gas-phase reaction HfCpCl3 + Si(OOH)(OSiH3)3 → Hf(OOSi(OSiH3)3)Cl3 + CpH, second reactant: a molecular model of a hydroperoxide; surface modeled: silica by ωB97X-D3(BJ) → H-C distance (new bond in the second product) 1.11 Å, H-C Mayer bond order (new bond in the second product) 0.92
gas-phase reaction Mo(MeCp)(CO)2(NO) + Si(OH)4 → Mo(OSi(OH)3)(CO)2(NO) + MeCpH, second reactant: a molecular model of a silanol, in a model with no Si-H; surface modeled: silica; MeCpH: 1-methylcyclopentadiene by ωB97X-D3(BJ) → H-C distance (new bond in the second product) 1.11 Å, H-C Mayer bond order (new bond in the second product) 0.92
gas-phase reaction Al(CH3CH(CH3)O)(CH3)2 + Si(NH2)(OSiH3)3 → Al(NHSi(OSiH3)3)(CH3CH(CH3)O)(CH3) + CH4, second reactant: a molecular model of an amino group on oxide; surface modeled: silicon oxynitride by ωB97X-D3(BJ) → H-C distance (new bond in the second product) 1.10 Å, H-C Mayer bond order (new bond in the second product) 1.00
transition state of the gas-phase reaction HfCp2Cl2 + SiF(OH)(OSiH3)2 → Hf(OSiF(OSiH3)2)CpCl2 + CpH, singlet path; second reactant: a molecular model of a silanol beside a fluoride; surface modeled: silica by ωB97X-D3(BJ) → H-C distance (forming bond) 1.38 Å, H-C Mayer bond order (forming bond) 0.50
reactant complex of the gas-phase protolysis MoH2Cp2 + HCl → MoH2CpCl + CpH, singlet by ωB97X-D3(BJ) → H-C distance (bond that the reaction forms) 2.73 Å, H-C Mayer bond order (bond that the reaction forms) 0.00
product complex of the gas-phase protolysis IrCp(CO)2 + N2H4 → Ir(NH2NH)(CO)2 + CpH, singlet by ωB97X-D3(BJ) → H-C distance (bond that the reaction forms) 1.10 Å, H-C Mayer bond order (bond that the reaction forms) 0.92
product complex of the gas-phase protolysis Ni(CH2CHCH2)Cp + CH3OH → Ni(CH2CHCH2)(CH3O) + CpH, singlet by ωB97X-D3(BJ) → H-C distance (bond that the reaction forms) 1.10 Å, H-C Mayer bond order (bond that the reaction forms) 0.91
reactant complex of the gas-phase reaction Ru(C2H5)Cp(CO)2 + Si(OH)(NH2)3 → Ru(OSi(NH2)3)(C2H5)(CO)2 + CpH, singlet; second reactant: a molecular model of a silanol on nitride; surface modeled: silicon nitride by ωB97X-D3(BJ) → H-C distance (bond that the reaction forms) 2.67 Å, H-C Mayer bond order (bond that the reaction forms) 0.00
gas-phase reaction CH3CH2SH + Si(CH3)(OSiH3)3 → CH4 + Si(OSiH3)3(SCH2CH3), second reactant: a molecular model of a methyl; surface modeled: a low-k organosilicate by ωB97X-D3(BJ) → H-C distance (new bond in the first product) 1.10 Å, H-C Mayer bond order (new bond in the first product) 1.00, Si-S distance (new bond in the second product) 2.11 Å, Si-S Mayer bond order (new bond in the second product) 1.16, Hirshfeld charge on the Si at the reaction site in the second product 0.52 e
transition structure for gas-phase silyl-group transfer between Zn(C2H5)2 and SiHCl3 to form Zn(SiCl3)(C2H5) and C2H6, singlet path by ωB97X-D3(BJ) → H-C distance (forming bond) 1.45 Å, H-C Mayer bond order (forming bond) 0.31
transition state of the gas-phase silylation Ru(EtCp)2 + SiH4 → Ru(EtCp)(SiH3) + EtCpH, singlet path, step 1 of 2; EtCpH: 1-ethylcyclopentadiene by ωB97X-D3(BJ) → H-C distance (bond that the reaction forms) 2.81 Å, H-C Mayer bond order (bond that the reaction forms) 0.00
product complex of the gas-phase protolysis Mo(CH2CHCH2)Cp(CO)2 + HI → Mo(CH2CHCH2)I(CO)2 + CpH, singlet by ωB97X-D3(BJ) → H-C distance (bond that the reaction forms) 1.09 Å, H-C Mayer bond order (bond that the reaction forms) 0.95
gas-phase silylation Pt(MeCp)(CH3)3 + SiH4 → Pt(SiH3)(CH3)3 + MeCpH, MeCpH: 1-methylcyclopentadiene by ωB97X-D3(BJ) → H-C distance (new bond in the second product) 1.11 Å, H-C Mayer bond order (new bond in the second product) 0.92
reactant complex of the gas-phase reaction RuCp2 + Si(OH)4 → Ru(OSi(OH)3)Cp + CpH, singlet; second reactant: a molecular model of a silanol, in a model with no Si-H; surface modeled: silica by ωB97X-D3(BJ) → H-C distance (bond that the reaction forms) 2.53 Å, H-C Mayer bond order (bond that the reaction forms) 0.00
the product complex of the gas-phase protolysis RhCp(CO)2 + N2H4 → Rh(NH2NH)(CO)2 + CpH, singlet by ωB97X-D3(BJ) → H-C distance (bond that the reaction forms) 1.11 Å, H-C Mayer bond order (bond that the reaction forms) 0.89
gas-phase MoO2I2 + HCHO → Mo(HCOO)(OH)I2 addition intermediate, singlet, whose only reacting bonds are the old H-C and the new C-O by ωB97X-D3(BJ) → H-C distance (bond that the reaction breaks) 1.10 Å, H-C Mayer bond order (bond that the reaction breaks) 0.93, H-O distance (bond that the reaction forms) 3.96 Å, H-O Mayer bond order (bond that the reaction forms) 0.00, C-O distance (bond that the reaction forms) 1.42 Å, C-O Mayer bond order (bond that the reaction forms) 0.85